DFT results

We ran DFT (LDA) on Mg on the vanadium site in ZnV2O4 (zinc vanadium oxide) (space group I41/amd, No. 141) (1 out of 8) (remark: doubtful: it includes the strain energy of another functional's geometry) and found that its energy of substitution is -1.44 eV.
We ran PBEsol+D3(BJ) on Zn on the Ca site in LiCa3SbO6 (space group R-3c, No. 167) (1 out of 12) (remark: doubtful: it includes the strain energy of another functional's geometry) and found that its energy of substitution is 4.66 eV.
When Cd on the Pd site (next to 6 Al and 7 Pd) in intermetallic Pd5Al3 (space group Pbam, No. 55) (1 out of 20) is calculated with DFT-r2SCAN, the energy of substitution is 1.77 eV.
We ran BEEF-vdW on Cd on the Pd site (next to 2 Mg, 4 Mn and 6 Pd) in intermetallic MgMn2Pd5 (space group C2/m, No. 12) (1 out of 20) (remark: doubtful: it includes the strain energy of another functional's geometry) and found that its energy of substitution is 0.61 eV.
When In on the Al site (site 3 of 5) in intermetallic ZnGa3Al12 (space group P4/mmm, No. 123) (1 out of 24) is calculated with DFT-HSE06, the energy of substitution is 0.62 eV.
When In on the Sb site in CaPt5Sb (calcium platinum antimonide) (space group P-1, No. 2) (1 out of 6) is calculated with DFT-PBEsol, the energy of substitution is 0.32 eV.
When Ti on the Co site in Heusler FeCo2Ge (1 out of 16) is calculated with r2SCAN+rVV10 (remark: doubtful: it includes the strain energy of another functional's geometry), the energy of substitution is 0.30 eV.
We ran DFT-PBEsol on S on the P site (site 1 of 3) in In3P2As (space group P1, No. 1) (1 out of 12) (remark: doubtful) and found that its energy of substitution is -0.29 eV.